DFT results

| crystal | case | theory | result |
|---|---|---|---|
| gaseous CuH(vtms)⁻ | doublet, anion of: hydrido(vinyltrimethylsilane)copper | ωB97X-D3(BJ) | center-to-ligand Cu-H separation 1.558 Å; shortest centre–ligand Cu–C bond distance 2.063 Å; longest Cu–C distance from the central atom to a ligand 2.117 Å; H-Cu-vtms angle 172 degrees |
| gas-phase ligand exchange between CuCl and AlH3 to form CuH and AlH2Cl | - | ωB97X-D3(BJ) | newly formed Cu–H bond distance in product 1 1.49 Å; Mayer's bond order for the new copper-hydrogen bond in the first-listed product 1.02; Hirshfeld charge q(Cu) in the first product 0.20 e; r(Al–Cl) for the bond formed in the second product 2.10 Å; Al–Cl Mayer bond order in the second product (new bond) 1.18; Al Hirshfeld charge (product 2) 0.52 e |